DFT results

crystal & system & method & remark & result \\
\hline
amorphous SiO2 with 4.1 F per nm² & surface O atom (bonded to 2 Si, and to Hf of the adsorbate; 2.0 Å below the adsorbate-free surface's top heavy atom; one of 2 alike) beside intact adsorbed HfF4, coverage 0.69 per nm² & HSE06 ΔSCF on r²SCAN+rVV10 geometries & its lab check passed, but had no case like this; one small patch, and a learned potential made the glass; the surface is metastable, as it has a lower form & O 1s binding energy (referenced to the vacuum level of the adsorbate-free surface, calibrated to one measured line) 539.21 eV; ΔBE(O 1s) vs. the substrate peak 0.41 eV \\
TiN(111), with a full layer of O in the places of the next N, and H on one O in three & O atom (in a molecule with no bond to the surface; bonded to H and C; accepting an H bond from O, donating an H bond to O) of intact adsorbed MeOH, coverage 1.08 per nm² & PBEsol ΔSCF on r²SCAN+rVV10 geometries & its lab check passed, but had no case like this; an idealized termination; the hole is probably overscreened in this small cell & O 1s core-level binding energy relative to E_F (calibrated against one experimental peak) 533.53 eV \\
hydroxylated anatase TiO2(001) slab with 4.7 terminally bound OH per nm² of surface & O atom (in ClHOTi; bonded to H and Ti; accepting an H bond from O, donating an H bond to O) of the adsorbed product of the step (O)2TiCl2* + H2O → (O)2TiCl(OH)* + HCl (earlier: TiCl4 binds at O-H and loses Cl as HCl, then the grafted group loses Cl as HCl to another O-H), θ = 0.78 nm⁻² & PBEsol ΔSCF on r²SCAN+rVV10 geometries & its lab check passed, but had no case like this; the real surface's full reconstruction is left out; the product may have lower forms & O 1s binding energy (referenced to the vacuum level of the adsorbate-free surface, calibrated to one measured line) 536.84 eV; ΔBE(O 1s) vs. the substrate peak 1.16 eV \\
(001)-oriented monoclinic HfO2 after surface hydroxylation (7.6 × 10¹⁴ OH/cm² in bridging sites) & surface O atom (bonded to Hf, and to C of the adsorbate; 0.9 Å above the adsorbate-free surface's top heavy atom) beside intact adsorbed CO2, θ = 0.95 nm⁻² & r²SCAN ΔSCF on r²SCAN+rVV10 geometries & its lab check passed, but had no case like this; a bond of the surface opens & O 1s binding energy (referenced to the vacuum level of the adsorbate-free surface, calibrated to one measured line) 536.57 eV; ΔBE(O 1s) vs. the substrate peak 1.27 eV; initial-state term of ΔE_B(O 1s) relative to the substrate line 0.14 eV; O 1s core-level shift from the substrate line (final-state part only) 1.13 eV \\
AlN(10-10) with one OH on each surface Al atom and one H on each surface N atom & surface O atom (bonded to Al, and to W of the adsorbate; level with the adsorbate-free surface's top heavy atom) beside intact adsorbed WF6, θ = 1.08 nm⁻² & HSE06 ΔSCF on r²SCAN+rVV10 geometries & its lab check passed, but had no case like this; the surface is metastable, as it has a lower form; partly dissociated, with a bond stretched by over 18%; at best metastable, as a reacted form is lower; a bond of the surface opens & O 1s binding energy (referenced to the vacuum level of the adsorbate-free surface, calibrated to one measured line) 536.58 eV \\
wurtzite ZnO(10-10) face after fluorination to 11.9 F atoms per nm² & surface O atom (bonded to O and 2 Zn; 2.2 Å below the adsorbate-free surface's top heavy atom; one of 2 alike) beside reacted F2 (split into 2 × F (on Zn)), θ = 0.75 nm⁻² & HSE06 ΔSCF on r²SCAN+rVV10 geometries & its lab check passed, but had no case like this; the surface is metastable, as it has a lower form; other products may be lower; less sure, as electrons probably drifted into a level that the hole pulls down & O 1s binding energy (referenced to the vacuum level of the adsorbate-free surface, calibrated to one measured line) 538.85 eV; ΔBE(O 1s) vs. the substrate peak 1.61 eV \\
slab of orthorhombic Hf0.5Zr0.5O2 between the (001) faces of two tungsten electrodes & O atom (bonded to 2 Hf at 2.11 to 2.26 Å and 2 Zr at 2.20 to 2.32 Å; 2.7 Å from the defect's centre; 3.8 Å into the orthorhombic Hf0.5Zr0.5O2 from the electrode's outer plane that the polarization points towards) at an O vacancy (4.1 Å into the orthorhombic Hf0.5Zr0.5O2 from the electrode's outer plane that the polarization points towards) in a stack & LAK ΔSCF on r²SCAN geometries & atoms' shifts narrowly missed their lab check; one small model of the interface; the oxide's binding energies are probably too high & O 1s BE (vs. E_F, calibrated to one measured line) 531.09 eV \\
amorphous Al2O3 with a surface fluorine density of 7.2 nm⁻² & surface O atom (bonded to Al, and to C of the adsorbate; 2.0 Å below the adsorbate-free surface's top heavy atom) beside reacted CF2 (split into CF (on Al and O) and F (on Al)), θ = 0.90 nm⁻² & r²SCAN ΔSCF on r²SCAN+rVV10 geometries & its lab check passed, but had no case like this; one small patch, and a learned potential made the glass; the surface is metastable, as it has a lower form; other products may be lower & O 1s binding energy (referenced to the vacuum level of the adsorbate-free surface, calibrated to one measured line) 540.11 eV; ΔBE(O 1s) vs. the substrate peak 2.39 eV; initial-state term of ΔE_B(O 1s) relative to the substrate line 1.76 eV; O 1s core-level shift from the substrate line (final-state part only) 0.63 eV \\
bare zinc-blende ZnS(110) & O atom (bonded to H and C, and to Zn of the surface; donating an H bond to S) of intact adsorbed MeOH, θ = 0.82 nm⁻² & HSE06 ΔSCF on r²SCAN+rVV10 geometries & its lab check passed, but had no case like this & O 1s binding energy (referenced to the vacuum level of the adsorbate-free surface, calibrated to one measured line) 538.84 eV \\
hydroxylated β-Ga2O3(010), with 5.8 terminal OH and 5.8 bridging OH per nm² & O atom (bonded to H and C; donating an H bond to O) of intact adsorbed HCOOH, coverage 0.73 per nm² & r²SCAN ΔSCF on r²SCAN+rVV10 geometries & its lab check passed, but had no case like this; partly dissociated, with a bond stretched by over 18%; at best metastable, as a reacted form is lower & O 1s binding energy (referenced to the vacuum level of the adsorbate-free surface, calibrated to one measured line) 538.29 eV; ΔBE(O 1s) vs. the substrate peak 2.55 eV; initial-state term of ΔE_B(O 1s) relative to the substrate line 1.29 eV; O 1s core-level shift from the substrate line (final-state part only) 1.26 eV \\
Si0.5Ge0.5(100) surface with OH bound to the Si atom and H to the Ge atom of each dimer, on alternating sides of the row & surface O atom (bonded to Si and Ge; 1.3 Å below the adsorbate-free surface's top heavy atom) beside reacted F2 (split into 2 × F (on Si)), θ = 0.82 nm⁻² & PBEsol ΔSCF on r²SCAN+rVV10 geometries & one random arrangement of the alloy; other products may be lower & O 1s binding energy (referenced to the vacuum level of the adsorbate-free surface, calibrated to one measured line) 535.28 eV \\
GaN(10-10) with one NH2 on each surface Ga atom and one H on each surface N atom & O atom (in C5H7O2, which has no bond to the surface; bonded to C; accepting 3 H bonds from N; one of 2 alike) of reacted acetylacetone (enol) (split into C5H7O2 (with no bond to the surface) and H (on N)), θ = 1.01 nm⁻² & HSE06 ΔSCF on r²SCAN+rVV10 geometries & its lab check passed, but had no case like this; other products may be lower & O 1s binding energy (referenced to the vacuum level of the adsorbate-free surface, calibrated to one measured line) 534.87 eV \\
β-Si3N4(0001) surface with 6.0 NH2 and 6.0 NH groups per nm² & O atom (in Cl2OV; bonded to V) of the adsorbed product of the step N-H* + VOCl3 → N-VOCl2* + HCl, θ = 0.67 nm⁻² & PBEsol ΔSCF on r²SCAN+rVV10 geometries & its lab check passed, but had no case like this; the product may have lower forms; less sure, as electrons probably drifted into a level that the hole pulls down & O 1s binding energy (referenced to the vacuum level of the adsorbate-free surface, calibrated to one measured line) 535.03 eV \\
Ge(100)-(2×1), with one OH and one H on each dimer, and every OH on the same side of the row & surface O atom (bonded to H, and to C of the adsorbate; donating an H bond to O; 0.7 Å above the adsorbate-free surface's top heavy atom) beside reacted hexafluoroacetylacetone (enol) (turned into C5H3F6O3 (with OH from the slab, on Ge)), coverage 0.78 per nm² & r²SCAN ΔSCF on r²SCAN+rVV10 geometries & its lab check passed, but had no case like this; other products may be lower & O 1s binding energy (referenced to the vacuum level of the adsorbate-free surface, calibrated to one measured line) 537.29 eV \\
MIM structure with a monoclinic ZrO2(010) dielectric and TiN(001) electrodes & O atom (bonded to 1 Al at 1.89 Å, 3 Zr at 2.19 to 2.38 Å and 1 Ti at 2.23 Å; bonded to the added Al; 2.2 Å into the monoclinic ZrO2(010) from the electrode's outer plane) at Al on N's site (2.4 Å into the monoclinic ZrO2(010) from the electrode's outer plane) in a stack & PBEsol ΔSCF on r²SCAN geometries & atoms' shifts narrowly missed their lab check; one small model of the interface; the stack has a lower, rebuilt form; includes a wider rearrangement of the stack; atoms move off their sites; the stack's own moments are left out; the oxide's binding energies are probably too high & O 1s BE (vs. E_F, calibrated to one measured line) 531.85 eV \\
amorphous Ta2O5 bearing 4.7 OH groups per square nanometer & surface O atom (bonded to Ta, and to Al of the adsorbate; 0.2 Å below the adsorbate-free surface's top heavy atom) beside the adsorbed product of the step O-H* + O-AlMeCl* → (O)2AlCl* + CH4 (earlier: AlMe2Cl monomer binds at O-H and loses Me as CH4), θ = 0.79 nm⁻² & HSE06 ΔSCF on r²SCAN+rVV10 geometries & its lab check passed, but had no case like this; one small patch, and a learned potential made the glass; the surface is metastable, as it has a lower form; the product may have lower forms & O 1s binding energy (referenced to the vacuum level of the adsorbate-free surface, calibrated to one measured line) 535.04 eV; ΔBE(O 1s) vs. the substrate peak -0.27 eV \\